Q: What does PBE give for trigonal TaSi₃C₄ (P3m1) (+0.8% uniaxial strain along [11-20])?
A: The density of states within about 0.4 eV of the Fermi level is 0.150 states/eV per atom.

Q: What does PBEsol give for tetragonal MoZr₂SiO₈ (P4̄2m) (at 7.5 GPa)?
A: The density of states within about 0.4 eV of the Fermi level is 0.252 states/eV per atom.